DFT results

Si-Br bond cleavage in Si(SiH3)3-Br (cluster model of halogen-etched Si) by aqueous HF2⁻, explicit solvation by 6 further H2O, 1 mol dm⁻³ etchant, by an associative mechanism; ωB97M-V/SMD//B3LYP-D4 (remark: this method missed its lab check); free energy of the pre-reaction complex with respect to the isolated reactants at 25 °C 17.9 kJ/mol; G(TS1) − G(separated reactants) for Si–F formation at 25 °C 20.9 kJ/mol; ΔGIM relative to the sum of the isolated reactants (adduct intermediate, T = 25 °C) -13.4 kJ/mol; product-complex free energy at 25 °C, referenced to the free reactants -21.5 kJ/mol
acidic Y–O hydrolysis (cluster: Y(OH)F(H2O)-OY(OH)2(H2O), model for: Y2O3, etchant: aq. H3O⁺), explicit solvation by 3 extra waters, 1 molar etchant, hydrolytic mechanism; ωB97M-V/SMD//B3LYP-D4 (remark: this method missed its lab check; includes the metal's uptake of water; the metal may hold too few waters; forms with a further bridge, which can be much lower, were left out); free energy of the pre-reaction complex with respect to the isolated reactants at 25 °C -142.9 kJ/mol; free energy barrier to Y–O bond breaking measured from the isolated reactants at 25 °C -92.2 kJ/mol; product-complex free energy at 25 °C, referenced to the free reactants -105.6 kJ/mol
the aqueous cleavage of the Si-N bond of SiF3-N(CH3)SiH3 (a cluster model of SiCN) by HF, 3 further explicit waters, etchant at 1 mol/L, associative path; ωB97M-V/C-PCM//B3LYP-D4 (remark: this method missed its lab check); free energy of the pre-reaction complex with respect to the isolated reactants at 25 °C 35.3 kJ/mol; G_rel of the Si–F bond-forming, H-transfer transition state TS1 (25 °C, zero at separated reactants) 43.9 kJ/mol; Gibbs free energy at 25 °C of adduct intermediate Int1 referenced to the infinitely separated reactants 23.5 kJ/mol; ΔG(IM2) relative to isolated reactants (adduct, T = 25 °C) -24.0 kJ/mol; TS3 free energy referenced to the free reactants (Si-O bond making, 25 °C) -13.1 kJ/mol; ΔG(separated reactants → adduct IM3) at 25 °C -48.2 kJ/mol
HBr attack on a MoO2(OH)-OMoO2OH cluster representing MoO3 with Mo–O bond rupture in aqueous medium, 3 more waters included explicitly, 1 mol dm⁻³ etchant with its components already associated, metal first takes up the new ligand; LC-ωPBE-D3(BJ)/SMD//B3LYP-D4 (remark: this method missed its lab check; includes the metal's uptake of water; the metal may hold too few waters; forms with a further bridge, which can be much lower, were left out); free energy of the pre-reaction complex with respect to the isolated reactants at 25 °C -8.3 kJ/mol; Gibbs energy with respect to the infinitely separated reactants of the intermediate with the bond intact and a new group other than water coordinated to the metal at 25 °C -4.5 kJ/mol; product-complex free energy at 25 °C, referenced to the free reactants 26.1 kJ/mol
aqueous cleavage of the Si-Si bond of SiHF-Si on an edge of a ten-atom cage cut from silicon and capped with H, as on a (100) face (a cluster model of silicon) by acid hydrolysis with H3O⁺, explicit solvation by 3 further H2O, 1 mol dm⁻³ etchant, by an associative mechanism; ωB97M-V/C-PCM//B3LYP-D4 (remark: this method missed its lab check; probably too high, as the hydronium must stay beside the bond); free energy of the pre-reaction complex with respect to the isolated reactants at 25 °C 45.5 kJ/mol; ΔG‡(TS1) relative to separated reactants (Si–O formation + 2 H transfers, 25 °C) 155.9 kJ/mol; ΔGIM relative to the sum of the isolated reactants (adduct intermediate, T = 25 °C) 152.4 kJ/mol; TS2 free energy relative to the sum of the isolated reactants (Si-Si breaking, transfer of 2 H, T = 25 °C) 183.3 kJ/mol; product-complex free energy at 25 °C, referenced to the free reactants -23.8 kJ/mol
GeH(SiH3)2-H + CH3CO3H + HF in water, oxidation at the Ge-H bond (cluster model of SiGe), 3 more explicit waters, c(etchant) = 1 mol/L, etchant preassembled, oxidation in one step; LC-ωPBE-D3(BJ)/SMD//B3LYP-D4 (remark: this method missed its lab check); free energy of the pre-reaction complex with respect to the isolated reactants at 25 °C 23.7 kJ/mol; Gibbs energy of activation Δ‡G from separate reactants (T = 25 °C, making Ge–O and H–O, breaking Ge–H and O–O, transferring 2 H) 144.2 kJ/mol; product-complex free energy at 25 °C, referenced to the free reactants -341.7 kJ/mol
H3O⁺-mediated hydrolysis of the Si–O bond of Si(OH)3-OH in water, explicit solvation by 4 further H2O, 1 mol dm⁻³ etchant, by an associative mechanism; ωB97M-V/SMD//B3LYP-D4 (remark: this method missed its lab check; probably too high, as the hydronium must stay beside the bond); free energy of the pre-reaction complex with respect to the isolated reactants at 25 °C 27.5 kJ/mol; ΔGIM relative to the sum of the isolated reactants (adduct intermediate, T = 25 °C) 63.2 kJ/mol; Gibbs free energy of TS2 (Si–O bond cleavage with 2 H transfers) relative to the separated reactants at 25 °C 68.9 kJ/mol; product-complex free energy at 25 °C, referenced to the free reactants 19.8 kJ/mol
the aqueous cleavage of the Hf-O bond of Hf(OH)3-OHf(OH)3 (a cluster model of HfO2) by H3PO4, 6 further explicit waters, etchant at 1 mol/L, a path on which the metal first binds the new group; r²SCAN-D4/SMD//B3LYP-D4 (remark: this method missed its lab check; includes the metal's uptake of water; the metal may hold too few waters; forms with a further bridge, which can be much lower, were left out); free energy of the pre-reaction complex with respect to the isolated reactants at 25 °C -137.6 kJ/mol; G(TS1) − G(separated reactants) for Hf–O formation at 25 °C -103.2 kJ/mol; Gibbs energy with respect to the infinitely separated reactants of the intermediate with the bond intact and a new group other than water coordinated to the metal at 25 °C -159.8 kJ/mol; product-complex free energy at 25 °C, referenced to the free reactants -150.6 kJ/mol
the aqueous cleavage of the Si-O bond of Si-OH at a bridgehead of the cage Si(OSiH2O)3SiH (a cluster model of SiO2) by acid hydrolysis with H3O⁺, 3 further explicit waters, etchant at 1 mol/L, associative path; LC-ωPBE-D3(BJ)/SMD//B3LYP-D4 (remark: this method missed its lab check; probably too high, as the hydronium must stay beside the bond); free energy of the pre-reaction complex with respect to the isolated reactants at 25 °C 34.7 kJ/mol; ΔGIM relative to the sum of the isolated reactants (adduct intermediate, T = 25 °C) 83.9 kJ/mol; product-complex free energy at 25 °C, referenced to the free reactants 41.0 kJ/mol
aqueous-phase scission of the Si-C linkage by HF2⁻ in the Si(OH)3-CH3 cluster representing an organosilicate low-κ dielectric, explicit solvation by 4 further H2O, 1 mol dm⁻³ etchant, by an associative mechanism; LC-ωPBE-D3(BJ)/SMD//B3LYP-D4 (remark: this method missed its lab check); free energy of the pre-reaction complex with respect to the isolated reactants at 25 °C 13.5 kJ/mol; G(TS1) − G(separated reactants) for Si–F formation at 25 °C 70.0 kJ/mol; ΔGIM relative to the sum of the isolated reactants (adduct intermediate, T = 25 °C) 50.7 kJ/mol; Gibbs energy of the Si–C cleavage/H-transfer transition state (TS2) at 25 °C measured from the reactants at infinite separation 163.3 kJ/mol; product-complex free energy at 25 °C, referenced to the free reactants -86.1 kJ/mol
the aqueous cleavage of the Si-As bond of SiH2(OH)-AsH2 (a cluster model of arsenic-doped silicon) by NH2O⁻, 3 further explicit waters, etchant at 1 mol/L, associative path; PBE0-D3(BJ)/SMD//B3LYP-D4 (remark: this method missed its lab check); free energy of the pre-reaction complex with respect to the isolated reactants at 25 °C -20.0 kJ/mol; G(TS1) − G(separated reactants) for Si–O formation at 25 °C 16.4 kJ/mol; Gibbs free energy at 25 °C of adduct intermediate Int1 referenced to the infinitely separated reactants -7.4 kJ/mol; G_rel of intermediate 2 after bond scission and attachment of a new group to the center (25 °C, reference: separated reactants) -23.4 kJ/mol; Gibbs free energy of TS3 (H transfer) relative to the separated reactants at 25 °C -15.6 kJ/mol; product-complex free energy at 25 °C, referenced to the free reactants -60.6 kJ/mol
the aqueous cleavage of the Si-Si bond of SiH(OSiH3)2-SiH3 (a cluster model of silicon's native oxide) by HF with H3O⁺, 3 further explicit waters, etchant at 1 mol/L, its parts already together, associative path; ωB97M-V/C-PCM//B3LYP-D4 (remark: this method missed its lab check); free energy of the pre-reaction complex with respect to the isolated reactants at 25 °C 42.3 kJ/mol; ΔG‡(TS1) relative to separated reactants (Si–F formation + 2 H transfers, 25 °C) 77.1 kJ/mol; ΔGIM relative to the sum of the isolated reactants (adduct intermediate, T = 25 °C) 76.9 kJ/mol; Gibbs free energy of TS2 (Si–Si cleavage and H transfer) relative to the separated reactants at 25 °C 146.0 kJ/mol; product-complex free energy at 25 °C, referenced to the free reactants -108.8 kJ/mol
Si-H bond of Si(OSiH3)2(SiH3)-H, a cluster model of silicon's native oxide, cleaved in water by OH⁻ with N(CH3)4⁺, 1 M pre-complexed etchant, +3 explicit H2O, associative route; ωB97M-V/SMD//B3LYP-D4 (remark: this method missed its lab check); free energy of the pre-reaction complex with respect to the isolated reactants at 25 °C 23.1 kJ/mol; G_rel of the Si–O bond-forming, H-transfer transition state TS1 (25 °C, zero at separated reactants) 32.3 kJ/mol; Gibbs free energy at 25 °C of adduct intermediate Int1 referenced to the infinitely separated reactants -13.9 kJ/mol; G(TS2) − G(separated reactants) for the Si–H bond-breaking step at 25 °C 14.4 kJ/mol; G_rel of intermediate 2 after bond scission and attachment of a new group to the center (25 °C, reference: separated reactants) 3.5 kJ/mol; product-complex free energy at 25 °C, referenced to the free reactants -111.8 kJ/mol
HO2⁻-mediated oxidation of the Si-Si bond of SiH3-SiH3 (cluster model for Si) in water, 1 M etchant, +6 explicit H2O, multi-step oxidation; LC-ωPBE-D3(BJ)/SMD//B3LYP-D4 (remark: this method missed its lab check); free energy of the pre-reaction complex with respect to the isolated reactants at 25 °C 17.6 kJ/mol; G(TS1) − G(separated reactants) for Si–O formation at 25 °C 42.4 kJ/mol; Gibbs energy of the uncleaved intermediate referenced to infinitely separated reactants at 25 °C 34.5 kJ/mol; Gibbs energy at 25 °C of the 2nd TS (forming bond Si–O, breaking bonds Si–Si and O–O) minus that of the separated reactants 92.8 kJ/mol; product-complex free energy at 25 °C, referenced to the free reactants -486.8 kJ/mol
Si-Si bond cleavage in SiH2(SiH3)-SiH3 (a cluster model of silicon) by HF in aqueous solution, explicit solvation by 6 further H2O, 1 mol dm⁻³ etchant, by an associative mechanism; PBE0-D3(BJ)/SMD//B3LYP-D4 (remark: this method missed its lab check); free energy of the pre-reaction complex with respect to the isolated reactants at 25 °C 30.1 kJ/mol; ΔG‡(TS1) relative to separated reactants (Si–F formation + 2 H transfers, 25 °C) 85.9 kJ/mol; ΔGIM relative to the sum of the isolated reactants (adduct intermediate, T = 25 °C) 74.8 kJ/mol; Gibbs free energy of TS2 (Si–Si cleavage and H transfer) relative to the separated reactants at 25 °C 111.0 kJ/mol; product-complex free energy at 25 °C, referenced to the free reactants -19.2 kJ/mol
acidic Mo–O hydrolysis (cluster: MoO2(OH)-OMoO2OH, model for: MoO3, etchant: aq. H3O⁺), explicit solvation by 6 extra waters, 1 molar etchant, hydrolytic mechanism; PBE0-D3(BJ)/SMD//B3LYP-D4 (remark: this method missed its lab check; includes the metal's uptake of water; the metal may hold too few waters; forms with a further bridge, which can be much lower, were left out); free energy of the pre-reaction complex with respect to the isolated reactants at 25 °C 16.9 kJ/mol; free energy barrier to Mo–O bond breaking measured from the isolated reactants at 25 °C 52.0 kJ/mol; product-complex free energy at 25 °C, referenced to the free reactants 45.9 kJ/mol
aqueous GeH2(GeH3)-H + NH2O⁻ reaction (Ge–H scission in a cluster model of Ge), explicit solvation by 3 further H2O, 1 mol dm⁻³ etchant, by an associative mechanism; PBE0-D3(BJ)/SMD//B3LYP-D4 (remark: this method missed its lab check); free energy of the pre-reaction complex with respect to the isolated reactants at 25 °C 26.6 kJ/mol; G_rel of the Ge–O bond-forming, H-transfer transition state TS1 (25 °C, zero at separated reactants) 84.7 kJ/mol; Gibbs free energy at 25 °C of adduct intermediate Int1 referenced to the infinitely separated reactants 80.2 kJ/mol; G_rel of intermediate 2 after bond scission and attachment of a new group to the center (25 °C, reference: separated reactants) 112.3 kJ/mol; Gibbs free energy of TS3 (H transfer) relative to the separated reactants at 25 °C 120.4 kJ/mol; product-complex free energy at 25 °C, referenced to the free reactants 32.4 kJ/mol
aqueous cleavage of the Ge-O bond of GeH2(GeH3)-OH (a cluster model of germanium) by OH⁻, explicit solvation by 3 further H2O, 1 mol dm⁻³ etchant, by an associative mechanism; LC-ωPBE-D3(BJ)/SMD//B3LYP-D4 (remark: this method missed its lab check); free energy of the pre-reaction complex with respect to the isolated reactants at 25 °C 18.4 kJ/mol; G_rel of the Ge–O bond-forming, H-transfer transition state TS1 (25 °C, zero at separated reactants) 44.0 kJ/mol; ΔGIM relative to the sum of the isolated reactants (adduct intermediate, T = 25 °C) 38.7 kJ/mol; Gibbs free energy ΔG at 25 °C of the second transition state, in which the Ge–O bond breaks and H is transferred, referenced to infinitely separated reactants 45.2 kJ/mol; product-complex free energy at 25 °C, referenced to the free reactants 18.4 kJ/mol
the aqueous cleavage of the Si-Ge bond of SiH3-GeH3 (a cluster model of SiGe) by water (helped by H3PO4), 3 further explicit waters, etchant at 1 mol/L, direct path with no adduct; PBE0-D3(BJ)/SMD//B3LYP-D4 (remark: this method missed its lab check); free energy of the pre-reaction complex with respect to the isolated reactants at 25 °C 28.1 kJ/mol; G_rel(TS1) for Si-O formation, Si-Ge scission and H transfer (T = 25 °C, separated reactants = 0) 116.5 kJ/mol; ΔG of the intermediate vs. separated reactants (bond broken, new group bound to the center, 25 °C) 104.3 kJ/mol; product-complex free energy at 25 °C, referenced to the free reactants -20.6 kJ/mol
SiH2(OSiH3)–OSiH3 + F⁻ reaction in water (Si–O cleavage, cluster model of HSQ), explicit solvation by 3 further H2O, 1 mol dm⁻³ etchant, by an associative mechanism; PBE0-D3(BJ)/SMD//B3LYP-D4 (remark: this method missed its lab check); free energy of the pre-reaction complex with respect to the isolated reactants at 25 °C 33.0 kJ/mol; ΔGIM relative to the sum of the isolated reactants (adduct intermediate, T = 25 °C) 28.3 kJ/mol; product-complex free energy at 25 °C, referenced to the free reactants 35.3 kJ/mol
aqueous oxidation of the Si-Si bond of SiH(OH)-SiH2 in the ring SiH(OH)(SiH2)5 (a cluster model of amorphous silicon) by HO2⁻, 1 M etchant, +3 explicit H2O, multi-step oxidation; ωB97M-V/SMD//B3LYP-D4 (remark: this method missed its lab check); free energy of the pre-reaction complex with respect to the isolated reactants at 25 °C -11.5 kJ/mol; G(TS1) − G(separated reactants) for Si–O formation at 25 °C 19.5 kJ/mol; ΔGIM relative to the sum of the isolated reactants (adduct intermediate, T = 25 °C) -2.3 kJ/mol; G(TS2) − G(separated reactants) for Si–O bond making, Si–Si and O–O bond breaking and H transfer at 25 °C 16.3 kJ/mol; product-complex free energy at 25 °C, referenced to the free reactants -529.7 kJ/mol
aqueous cleavage of the Si-H bond of Si(OSiH3)(SiH3)2-H (a cluster model of silicon's native oxide) by F⁻ with NH4⁺, 1 M pre-complexed etchant, +3 explicit H2O, associative route; r²SCAN-D4/SMD//B3LYP-D4 (remark: this method missed its lab check); free energy of the pre-reaction complex with respect to the isolated reactants at 25 °C 17.7 kJ/mol; ΔGIM relative to the sum of the isolated reactants (adduct intermediate, T = 25 °C) 31.7 kJ/mol; Gibbs energy change from the separated reactants to transition state 2 (Si–H bond scission accompanied by hydrogen transfer) at 25 °C 59.8 kJ/mol; product-complex free energy at 25 °C, referenced to the free reactants -46.1 kJ/mol
water-induced Si–H scission in the Si model cluster Si(SiH3)3-H under aqueous conditions, direct pathway with no adduct intermediate, in pure water, 6 extra water molecules treated explicitly; LC-ωPBE-D3(BJ)/SMD//B3LYP-D4 (remark: this method missed its lab check); free energy of the pre-reaction complex with respect to the isolated reactants at 25 °C 15.7 kJ/mol; Gibbs free energy of activation for Si–O bond formation, Si–H bond cleavage and 4 H transfers at 25 °C relative to the separated reactants 138.5 kJ/mol; product-complex free energy at 25 °C, referenced to the free reactants -14.7 kJ/mol
aqueous cleavage of the Si-O bond of Si(OH)3-OAs(OH)2 (a cluster model of arsenic-doped oxide) by two HF, 1 M pre-complexed etchant, +3 explicit H2O, associative route; r²SCAN-D4/SMD//B3LYP-D4 (remark: this method missed its lab check); free energy of the pre-reaction complex with respect to the isolated reactants at 25 °C 8.8 kJ/mol; G(TS1) − G(separated reactants) for Si–F formation at 25 °C 48.7 kJ/mol; Gibbs free energy at 25 °C of adduct intermediate Int1 referenced to the infinitely separated reactants 15.1 kJ/mol; Gibbs free energy of TS2 (2 H transfers) relative to the separated reactants at 25 °C 32.8 kJ/mol; ΔG(IM2) relative to isolated reactants (adduct, T = 25 °C) 26.7 kJ/mol; Gibbs free energy change from the isolated reactants to transition state 3 (silicon–oxygen bond scission) at 25 °C 27.6 kJ/mol
rupture of the Si–N linkage of Si(NHSiH3)2(NH2)–NHSiH3 (a molecular model of silicon nitride) by H3PO4 and H3O⁺ acting together in water, 1 M pre-complexed etchant, +3 explicit H2O, associative route; r²SCAN-D4/SMD//B3LYP-D4 (remark: this method missed its lab check); free energy of the pre-reaction complex with respect to the isolated reactants at 25 °C -30.6 kJ/mol; G(TS1) − G(separated reactants) for Si–O formation at 25 °C 9.9 kJ/mol; Gibbs free energy at 25 °C of adduct intermediate Int1 referenced to the infinitely separated reactants -23.0 kJ/mol; relative free energy of the second transition structure (H transfer) at 25 °C, with the sum of the isolated reactants set to zero -24.5 kJ/mol; ΔG(IM2) relative to isolated reactants (adduct, T = 25 °C) -43.2 kJ/mol; Gibbs free energy change from the isolated reactants to transition state 3 (silicon–nitrogen bond scission) at 25 °C -25.8 kJ/mol
scission of the silicon–oxygen bond of Si(OH)3-OB(OH)2, a cluster model of borosilicate glass, by HF2⁻ accompanied by NH4⁺ in water, 1 M pre-complexed etchant, +3 explicit H2O, associative route; ωB97M-V/SMD//B3LYP-D4 (remark: this method missed its lab check); free energy of the pre-reaction complex with respect to the isolated reactants at 25 °C 8.4 kJ/mol; G(TS1) − G(separated reactants) for Si–F formation at 25 °C 37.6 kJ/mol; Gibbs free energy at 25 °C of adduct intermediate Int1 referenced to the infinitely separated reactants 23.3 kJ/mol; Gibbs free energy of TS2 (2 H transfers) relative to the separated reactants at 25 °C 37.7 kJ/mol; ΔG(IM2) relative to isolated reactants (adduct, T = 25 °C) 27.2 kJ/mol; Gibbs free energy change from the isolated reactants to transition state 3 (silicon–oxygen bond scission) at 25 °C 30.4 kJ/mol
Si–N bond cleavage in water of the SiON model cluster Si(OSiH3)3–NHSiH3 by OH⁻ accompanied by N(CH3)4⁺, 1 M pre-complexed etchant, +3 explicit H2O, associative route; LC-ωPBE-D3(BJ)/SMD//B3LYP-D4 (remark: this method missed its lab check); free energy of the pre-reaction complex with respect to the isolated reactants at 25 °C 29.5 kJ/mol; G(TS1) − G(separated reactants) for Si–O formation at 25 °C 39.9 kJ/mol; ΔGIM relative to the sum of the isolated reactants (adduct intermediate, T = 25 °C) -9.8 kJ/mol; Gibbs free energy of TS2 (Si–N bond cleavage with 2 H transfers) relative to the separated reactants at 25 °C 38.4 kJ/mol; product-complex free energy at 25 °C, referenced to the free reactants -46.0 kJ/mol
the aqueous cleavage of the Si-N bond of Si(SiH3)2(NH2)-NHSiH3 (a cluster model of silicon-rich nitride) by H3PO4, 3 further explicit waters, etchant at 1 mol/L, associative path; ωB97M-V/SMD//B3LYP-D4 (remark: this method missed its lab check); free energy of the pre-reaction complex with respect to the isolated reactants at 25 °C 1.5 kJ/mol; Gibbs free energy at 25 °C of adduct intermediate Int1 referenced to the infinitely separated reactants -17.0 kJ/mol; relative free energy of the second transition structure (H transfer) at 25 °C, with the sum of the isolated reactants set to zero 0.2 kJ/mol; ΔG(IM2) relative to isolated reactants (adduct, T = 25 °C) -26.2 kJ/mol; product-complex free energy at 25 °C, referenced to the free reactants -17.4 kJ/mol
the aqueous oxidation of the Si-H bond of Si(OH)3-H by H2O2 with F⁻, 3 further explicit waters, etchant at 1 mol/L, its parts already together, multistep oxidation; ωB97M-V/SMD//B3LYP-D4 (remark: this method missed its lab check); free energy of the pre-reaction complex with respect to the isolated reactants at 25 °C 3.1 kJ/mol; ΔG‡(TS1) relative to separated reactants (Si–O formation + 3 H transfers, 25 °C) 79.7 kJ/mol; ΔGIM relative to the sum of the isolated reactants (adduct intermediate, T = 25 °C) 50.4 kJ/mol; product-complex free energy at 25 °C, referenced to the free reactants -443.7 kJ/mol
Ge–O bond-breaking reaction between HF and GeH3-OH with participation of H3O⁺ under aqueous conditions, 1 M pre-complexed etchant, +3 explicit H2O, associative route; ωB97M-V/SMD//B3LYP-D4 (remark: this method missed its lab check); free energy of the pre-reaction complex with respect to the isolated reactants at 25 °C 9.9 kJ/mol
combined attack of HF and H3O⁺ on a SiF3-NHSi(CH3)3 cluster representing SiCN with Si–N bond rupture in aqueous medium, 1 M pre-complexed etchant, +3 explicit H2O, associative route; ωB97M-V/SMD//B3LYP-D4 (remark: this method missed its lab check); free energy of the pre-reaction complex with respect to the isolated reactants at 25 °C 32.0 kJ/mol; ΔGIM relative to the sum of the isolated reactants (adduct intermediate, T = 25 °C) -36.1 kJ/mol; G(TS2) − G(separated reactants) for the Si–N bond-breaking step at 25 °C 22.9 kJ/mol; product-complex free energy at 25 °C, referenced to the free reactants -78.4 kJ/mol
the aqueous cleavage of the Mo-O bond of MoO2(OH)-OMoO2OH (a cluster model of MoO3) by HF with H3O⁺, 3 further explicit waters, etchant at 1 mol/L, its parts already together, a path on which the metal first binds the new group; PBE0-D3(BJ)/SMD//B3LYP-D4 (remark: this method missed its lab check; includes the metal's uptake of water; the metal may hold too few waters; forms with a further bridge, which can be much lower, were left out); free energy of the pre-reaction complex with respect to the isolated reactants at 25 °C 43.4 kJ/mol; G(TS1) − G(separated reactants) for Mo–F formation at 25 °C 33.3 kJ/mol; Gibbs free energy of the first intermediate (bond intact, new non-water ligand on the metal) relative to the separated reactants at 25 °C 7.1 kJ/mol; free energy of intermediate 2, with the bond unbroken and a new non-aqua ligand on the metal centre, relative to the isolated reactants at 25 °C 36.6 kJ/mol; product-complex free energy at 25 °C, referenced to the free reactants 26.8 kJ/mol